compound & case & functional & remark & quadrupole coupling C_Q of ¹⁷O [MHz] \\
\hline
amorphous Ga$_{2}$O$_{3}$ (a-Ga$_{2}$O$_{3}$) & O atom (bonded to 3 Ga; 3.74 Å from the defect) at an O vacancy (charge +2; the missing O was bonded to 3 Ga; nearest metals Ga at 1.9 Å, Ga at 2.1 Å, Ga at 2.3 Å, Ga at 3.0 Å and Ga at 3.1 Å) & LAK on r2SCAN geometries & such values missed their lab check; a learned potential made the glass; includes a lasting rearrangement of the glass & 5.03 \\